Computed values

lithium barium hydride (LiBaH₃) (Pm-3m, No. 221) / r2SCAN / density: 3.83 g/cm³ / energy above competing phases: -58 meV/atom / cohesive energy: 2.75 eV/atom; vs experimental value: density 3.756 g/cm³ (perovskite, X-ray powder diffraction)